Simulation summary

At the LC-ωPBE-D3(BJ)/SMD//B3LYP-D4 with no outer waters level, the aqueous conversion of [MoO2(H2PO4)2(H2O)2] (distorted octahedral, singlet, ligand bound by 2 phosphoryl O, protonated at phosphoryl O ×4) to [MoO2(H2PO4)(H3PO4)(OH)(H2O)] (octahedral, singlet, ligand bound by 2 phosphoryl O, protonated at phosphoryl O ×5) (balanced by liquid water; ligand, in any protonation state: phosphate) (remark: not checked against measurements) shows a standard Gibbs free energy change at 25 °C of -10.3 kJ/mol. According to LC-ωPBE-D3(BJ)/SMD//B3LYP-D4 with no outer waters, the aqueous conversion of [Zr(NH2O)(OH)3(H2O)2] (distorted pentagonal bipyramidal, singlet, ligand bound by 1 O on N and 1 amine N) to [Zr(NH2OH)(OH)4] (trigonal bipyramidal, singlet, ligand bound by 1 O on N, protonated at amine N) (balanced by liquid water; ligand, in any protonation state: hydroxylamine) (remark: not checked against measurements) has a standard Gibbs free energy change at 25 °C of -3.0 kJ/mol. According to r2SCAN-D4/SMD//B3LYP-D4 with no outer waters, the aqueous conversion of [MoO(OH)3(H2O)] (distorted trigonal bipyramidal, doublet) to [MoO(OH)3(H2O)2] (octahedral, doublet) (balanced by liquid water) (remark: not checked against measurements) has a standard Gibbs free energy change at 25 °C of 11.6 kJ/mol. At the ωB97M-V/SMD//B3LYP-D4 with 12 explicit outer waters and a learned potential's vibrations level, the aqueous conversion of C2H6O7P2²⁻ (singlet, protonated at alcohol O and phosphoryl O ×2) to C2H6O7P2²⁻ (singlet, closed by a hydrogen bond from an acidic OH to another of its oxygens, protonated at alcohol O and phosphoryl O ×2) (ligand, in any protonation state: 1-hydroxyethane-1,1-diphosphonate) (remark: not checked against measurements; unsure by about 10 kJ/mol) shows a standard Gibbs free energy change at 25 °C of 5.0 kJ/mol.